DFT results

With r²SCAN, we obtain for Al1 La1 Ni1 Pt1 (space group R3m, #160) a Ni–Al nearest-neighbor distance of 2.51 Å, a Pt–Al nearest-neighbor distance of 2.53 Å and a La–Ni nearest-neighbor distance of 3.02 Å.
With r²SCAN, we obtain for ordered Hf2.5Zr2.5Ga3 (space group Amm2, #38) a formation energy of -0.56 eV atom⁻¹.
With r²SCAN, we obtain for InVO4 (space group I41/amd) a number of 2p electrons per oxygen atom in filled states of 4.8 and a mean energy of the filled oxygen 2p states measured from the valence band edge of -2.07 eV.
With r2SCAN+rVV10, we obtain for ordered W0.5Mo0.5TeSe (space group P3m1, #156) a conduction-band density-of-states effective mass of 1.3 m_0, a 300 K effective density of conduction-band states N_C of 3.6e+19 cm^-3, a splitting between the lowest and second-lowest conduction bands of 0.21 eV, a hole mass of 0.83 m_0, a hole DOS effective mass of 1.3 m_0 and a valence band effective density of states N_v at 300 K of 3.9e+19 cm^-3.
Calculations on LiPb2OsO6 (space group I4/m) with r²SCAN yield an Os–O nearest-neighbor distance of 1.87 Å, a Li–O nearest-neighbor distance of 2.10 Å and a Pb–O nearest-neighbor distance of 2.55 Å.
With r2SCAN+rVV10, we obtain for Tl3TaSeS3 (space group R3m) an average net Bader charge per Tl atom of 0.60 e, an average net Bader charge per Ta atom of 1.99 e, an average net Bader charge per Se atom of -0.92 e and an average net Bader charge per S atom of -0.96 e.
Calculations on Br4 Cs1 Fe1 K1 (space group P-1, #2) with r2SCAN+U+rVV10 yield a volume of 34.4 Å³ per atom.
Calculations on Mg2 Si2 Y1 (space group P4/mmm, #123) with r²SCAN yield an electronic DOS at the Fermi energy of 0.31 per eV per atom.
With r2SCAN+rVV10, we obtain for BiP (bismuth phosphide) (space group C2/m, #12) a density of states at the Fermi energy including spin-orbit interaction of 0.17 per eV per atom.
Calculations on Fe13 O30 Ti7 (space group P1, #1) with r2SCAN+U yield a formation energy of -2.30 eV atom⁻¹.
With r²SCAN, we obtain for Pd1 Pt6 Ti1 (space group P4/mmm, #123) an imaginary part of the dielectric constant due to interband transitions at 3 eV of 15 and an imaginary part of the dielectric constant due to interband transitions at 5 eV of 5.6.
Calculations on Ni1 Pt3 Si4 Y2 (space group P-4m2, #115) with r²SCAN yield a formation energy of -1.09 eV atom⁻¹.